First-principles data

monoclinic HfO2 in P21/c, Ca on Hf's site next to a vacancy of O, charge -1, spin 1/2, on the O site with 3 Hf at a mean 2.08 Å, about C1 symmetry, nucleus: Hf with 6 O at 2.04 to 2.23 Å, 3.44 Å from the atom with the most spin by DD-PBE0 on HSE06 geometries (remark: hardly checked against measurements for such a metal; the orbital term is left out, and may be large; the isotropic part lacks core polarization) -> isotropic component of the ¹⁷⁷Hf hyperfine tensor 106 MHz, dipolar ¹⁷⁷Hf hyperfine coupling constant T (A∥ = a_iso + 2T) 11.1 MHz